r2SCAN run on V3Ir2Pt (space group Imma) finished: states at the Fermi level = 0.74 per eV per atom
r2SCAN run on Zr5TaGe4 (space group P4/m) finished: plasma frequency = 3.44 eV, rms Fermi velocity = 3.78 ×10⁵ m/s, resistivity times mean free path = 16.3 ×10⁻¹⁶ Ω m², lowest plasma frequency = 3.42 eV, highest plasma frequency = 3.46 eV, resistivity times mean free path along best axis = 16.2 ×10⁻¹⁶ Ω m²
r2SCAN run on Mg₃Ir₂CuIn₃ (space group P6̄2m, No. 189) finished: volume = 17.7 Å³/atom
r2SCAN+rVV10 run on CuReBr₆ (space group C2/m, No. 12) finished: net moment = 0.00 μB/atom
r2SCAN run on Ba₂InGe (space group Amm2, No. 38) finished: energy of formation = -0.64 eV/atom
r2SCAN run on SmRh₄B₄ (space group P4₂/nmc, No. 137) finished: unscreened plasma energy of free electrons = 3.64 eV, least unscreened plasma energy over polarisations = 2.84 eV, sunlight absorbed by an opaque piece = 43 %, daylight through a 10 nm film = 24 %, mean interband ε2 from 800 to 2500 nm = 33
r2SCAN run on Ti₂NbMo (space group Cmcm, No. 63) finished: states at the Fermi level = 1.15 per eV per atom
r2SCAN run on AgCu₂TaS₄ (space group I4̄2m, No. 121) finished: mean Bader basin volume (Ag) = 20.6 Å³, mean Bader basin volume (Cu) = 13.7 Å³, mean Bader basin volume (Ta) = 15.0 Å³, mean Bader basin volume (S) = 24.5 Å³
r2SCAN+rVV10 run on C₇H₁₂N₂O₂ (space group P1̄, No. 2) finished: mean Bader basin volume (C) = 7.4 Å³, mean Bader basin volume (H) = 5.7 Å³, mean Bader basin volume (O) = 16.9 Å³, mean Bader basin volume (N) = 13.7 Å³
r2SCAN+rVV10 run on K2MnP2S7 (space group P-1) finished: electrons per atom (filled shells, K 3p) = 6.0, band centre from the valence band top (filled shells, K 3p) = -13.26 eV, electrons per atom (filled shells, Mn 3d) = 5.3, band centre from the valence band top (filled shells, Mn 3d) = -3.15 eV, electrons per atom (filled shells, P 3p) = 2.9, electrons per atom (filled shells, S 3p) = 4.7
r2SCAN run on aluminium arsenate (space group P2₁, No. 4) finished: distance to the next valence band = 0.11 eV
r2SCAN+rVV10 run on C₂₄H₂₈F₁₀N₂O₆ (space group P1̄, No. 2) finished: hole mass (along c) = 6.8 m_e
r2SCAN run on Y₂Ni₂Al (space group C2/c, No. 15) finished: interband ε2 (3 eV) = 11, interband ε2 (5 eV) = 5.6
r2SCAN run on Mg4PdZn (space group I422) finished: mean Bader charge (Mg) = 1.27 e, mean Bader charge (Pd) = -3.03 e, mean Bader charge (Zn) = -2.04 e
r2SCAN+rVV10 run on Na₃Tb₂DyTe₆ (space group C2/m, No. 12) finished: electron mass (along b) = 0.39 m_e, electron mass (along a) = 0.39 m_e, electron mass (normal to the ab plane) = 0.61 m_e
r2SCAN+rVV10 shifted to the HSE06 gap run on C₈H₁₇ClF₂N₃O₂P (space group P1̄, No. 2) finished: refractive index at 589 nm (at 28° from a) = 1.55, refractive index at 589 nm (at 34° from c) = 1.59, refractive index at 589 nm (at 50° from b) = 1.61
r2SCAN+rVV10 run on Mg₄Te₃Se (space group P4̄m2, No. 115) finished: shear modulus = 13.9 GPa, Young's modulus = 37.5 GPa, Poisson ratio = 0.35, density = 3.70 g/cm³, hydrostatic bulk modulus = 41.2 GPa, universal anisotropy index = 1.0
r2SCAN+rVV10 run on CoPt₃Te₈ (space group C2/m, No. 12) finished: mean Bader charge (Co) = 0.16 e, mean Bader charge (Pt) = -0.46 e, mean Bader charge (Te) = 0.15 e
r2SCAN run on Mg₂Ag₃Ga₂ (space group Immm, No. 71) finished: mean Bader charge (Mg) = 1.56 e, mean Bader charge (Ag) = -0.69 e, mean Bader charge (Ga) = -0.52 e
r2SCAN run on LaAsP₄ (space group P2₁/m, No. 11) finished: electrons per atom (filled shells, As 4p) = 3.5, band centre from the valence band top (filled shells, As 4p) = -2.86 eV, electrons per atom (filled shells, P 3p) = 3.5, band centre from the valence band top (filled shells, P 3p) = -3.85 eV
r2SCAN run on Sc6Mg2CS (space group Fm-3m) finished: site moments (Sc) = 0.04 μB, site moments (Mg) = 0.03 μB
r2SCAN run on monoclinic cupric fluoride (space group P2₁/c, No. 14) finished: elastic constant (C44) = 77.2 GPa, elastic constant (C55) = 32.1 GPa, elastic constant (C66) = 32.3 GPa, elastic constant (C15) = -14.2 GPa, elastic constant (C25) = -4.3 GPa, elastic constant (C35) = -26.8 GPa
r2SCAN+rVV10 shifted to the HSE06 gap run on C₁₄H₁₇NO₅ (space group P2₁, No. 4) finished: refractive index at 589 nm (perpendicular to the bc plane) = 1.62, refractive index at 589 nm (along c) = 1.72, refractive index at 589 nm (along b) = 1.75
r2SCAN run on La₅Au₂Sn (space group I4/mcm, No. 140) finished: volume = 31.1 Å³/atom
r2SCAN run on Mg5Ag4Zn2 (space group P-1) finished: energy of formation = -0.13 eV/atom
r2SCAN run on YMg₁₁Zn (space group C2/m, No. 12) finished: electrons per atom (filled shells, Y 4d) = 2.8, band centre from the Fermi level (filled shells, Y 4d) = -1.19 eV, electrons per atom (filled shells, Zn 3d) = 10, band centre from the Fermi level (filled shells, Zn 3d) = -7.50 eV
r2SCAN run on MoRu₃ (space group Pmmn, No. 59) finished: states at the Fermi level = 0.98 per eV per atom
r2SCAN run on Nb₂Zn₃Al₃ (space group Pmmm, No. 47) finished: computed band gap = 0.00 eV
r2SCAN run on K₄Er(P₃O₉)₂Cl·3H₂O (space group P6₃/m, No. 176) finished: field gradient Vzz (Cl) = -0.024 ×10²¹ V/m², field gradient's asymmetry (Cl) = 0.00, quadrupole coupling size (Cl) = 0.047 MHz, highest NQR line (Cl) = 0.024 MHz
r2SCAN run on Y₂Hf₃Zn₂ (space group R3m, No. 160) finished: mean Bader charge (Y) = 1.43 e, mean Bader charge (Hf) = -0.08 e, mean Bader charge (Zn) = -1.31 e
r2SCAN run on Y₆CmO₁₂ (space group R3̄, No. 148) finished: energy above hull = 14 meV/atom, cohesive energy = 6.82 eV/atom, density = 6.08 g/cm³, net moment = 4 μB per formula unit, formation energy with spin-orbit coupling = -3.554 eV/atom
r2SCAN+rVV10 run on AuSn₂Te (space group R3̄m, No. 166), 119Sn Mössbauer parameters finished: isomer shift against CaSnO3 or SnO2 (Sn) = 2.67 mm/s, quadrupole splitting (Sn) = -0.27 mm/s, field gradient Vzz (Sn) = 3.31 ×10²¹ V/m², field gradient's asymmetry (Sn) = 0.00